We ran r2SCAN on hexagonal SnAuEr [P6<sub>3</sub>mc] and found that its net magnetic moment μ is 0.95 μ_B/atom.
We ran HSE06 on orthorhombic Sc<sub>4</sub>CSe<sub>3</sub> [Cmmm] and found that its enthalpy of formation is -1.59 eV per atom.